ordered Sc₀.₅Al₀.₅N in Pmc2₁, orthorhombic | PBEsol | cell parameter a 3.408 angstrom | b 6.120 angstrom | lattice parameter c 4.455 angstrom
CoI₃ in C2/m, monoclinic | r2SCAN+rVV10 | cell parameter a 6.644 angstrom | b 11.51 angstrom | lattice parameter c 6.788 angstrom
Zn₃Au₂Sc₂ in C2/m, monoclinic | r2SCAN | cell parameter a 9.473 angstrom | b 4.340 angstrom | lattice parameter c 6.367 angstrom | ρ 9.195 g/cm^3 | average nearest-neighbor distance 2.626 angstrom | lattice parameter β (conventional cell) 110.2 deg
RhAgGeS₄ in Imma, orthorhombic | r2SCAN | cell parameter a 7.206 angstrom | b 7.272 angstrom | lattice parameter c 10.05 angstrom
GaIn₄PAs₄ in Cm, monoclinic | HSE06 | cell parameter a 13.99 angstrom | b 4.228 angstrom | lattice parameter c 10.37 angstrom | ρ 5.341 g/cm^3 | average nearest-neighbor distance 2.540 angstrom | lattice parameter β (conventional cell) 119.4 deg
ZnC in P6₃/mmc, hexagonal, Ga(Zn), 25% Ga-doped | r2SCAN+D3(BJ) | cell parameter a 2.491 angstrom | mean distance between the dopant and its 6 nearest neighbours 2.491 angstrom
CdBe₂Se₃ in Fdd2, orthorhombic | HSE06 | cell parameter a 7.802 angstrom | b 23.32 angstrom | lattice parameter c 10.76 angstrom | ρ 4.986 g/cm^3 | average nearest-neighbor distance 2.295 angstrom | minimum distance between any two atoms 2.202 angstrom
Rh₃MnTi₄ in P4/mmm, tetragonal, Ru(Rh) (next to 1 Mn, 5 Rh and 8 Ti), sublattice concentration 1/12 | r2SCAN | cell parameter a 3.064 angstrom | lattice parameter c 12.14 angstrom | mean distance between the dopant and its 14 nearest neighbours 2.830 angstrom | relative variation of the volume per atom 0.069 %
NbW2Ge2Si4 in Fmm2 | r2SCAN | cell parameter a 4.615 angstrom | b 4.616 angstrom | lattice parameter c 24.20 angstrom
TaNbSi₃C₅ in P3m1, trigonal | PBEsol | cell parameter a 3.168 angstrom | lattice parameter c 13.53 angstrom
Mg2Pd3Sn2 in R3m, Ag substituting for Pd (site 2 of 3), 1 in 12 | r2SCAN | cell parameter a 4.535 angstrom | lattice parameter c 21.94 angstrom | mean distance between the dopant and its 11 nearest neighbours 2.925 angstrom | relative variation of the volume per atom 1.154 %
Ge₁₁Si in C2, monoclinic, As(Si), sublattice concentration 1/4 | r2SCAN | cell parameter a 5.672 angstrom | b 17.04 angstrom | lattice parameter c 5.677 angstrom | mean distance between the dopant and its 4 nearest neighbours 2.510 angstrom | relative variation of the volume per atom 1.430 %